[HSE06] Ru3RhAl4 (P4/mmm) (remark: doubtful): density of states within about 0.4 eV of the Fermi energy = 0.446 states/eV per atom
[HSE06] Hf3ZrN (Pm-3m): density of states within about 0.4 eV of the Fermi energy = 0.706 states/eV per atom
[BEEF-vdW] TiAu4 (C2/m), nickel incorporated on the titanium sublattice (Ni_Ti), 1 out of 6: density of states within about 0.4 eV of the Fermi energy = 0.616 states/eV per atom
[PBEsol] Fe5GaAl2 (I4/mmm), neutral aluminum vacancy (V_Al), 32-atom host supercell: density of states within about 0.4 eV of the Fermi energy = 1.037 states/eV per atom, spin polarisation near the Fermi level = -31.03 %, total spin magnetic moment of the cell = 27.75 Bohr magnetons, highest spin moment of any atom = 2.383 Bohr magnetons
[TM] paramontroseite vanadium dioxide: density of states within about 0.4 eV of the Fermi energy = 0.448 states/eV per atom, spin polarisation near the Fermi level = 98.06 %, highest spin moment of any atom = 1.034 Bohr magnetons
[r2SCAN+D3(BJ)-ATM+SOC] Ti3C2N (C2/m): density of states within about 0.4 eV of the Fermi energy = 0.252 states/eV per atom
[GFN1-xTB (tight binding)] 4Ha-niobium diselenide, tin incorporated on the niobium sublattice (Sn_Nb) (site 1 of 3), 1 out of 16 (remark: doubtful: it relaxed to a cell whose proportions differ from the given one's by over 8%): density of states within about 0.4 eV of the Fermi energy = 0.966 states/eV per atom
[PBEsol] TaS2, As substituting for S in a sheet, 1 in 24: density of states within about 0.4 eV of the Fermi energy = 0.432 states/eV per atom
[PBEsol] RbUCuS3 (Cmcm), P substituting for S (5-fold site), 1 in 18: density of states within about 0.4 eV of the Fermi energy = 0.935 states/eV per atom, spin polarisation near the Fermi level = 96.05 %, total spin magnetic moment of the cell = 11 Bohr magnetons, highest spin moment of any atom = 1.746 Bohr magnetons
[optB86b-vdW] Ta4AlC3 (P63/mmc): density of states within about 0.4 eV of the Fermi energy = 0.319 states/eV per atom
[PBEsol] Ca3PtZn8 (R-3m), neutral Ca vacancy (20-fold site), 48-atom cell: density of states within about 0.4 eV of the Fermi energy = 0.442 states/eV per atom
[HSE06] Ge7C (Pmm2), phosphorus incorporated on the germanium sublattice (P_Ge) (site 2 of 5), 14.3% P doping: density of states within about 0.4 eV of the Fermi energy = 0.168 states/eV per atom